With hybrid DFT (HSE06), we obtain for tantalum substituting for aluminum in ordered In0.25Al0.75As in #215 (ordered alloy) a nearest-neighbour Ta–As distance, charge state +2 of 2.47 Å, a displacement of Ta from the lattice site in charge state +2 of 0.02 Å, a nearest-neighbour Ta–As distance, charge state +1 of 2.51 Å, a displacement of Ta from the lattice site in charge state +1 of 0.01 Å, a nearest-neighbour Ta–As distance, charge state 0 of 2.54 Å and a displacement of Ta from the lattice site in charge state 0 of 0.01 Å.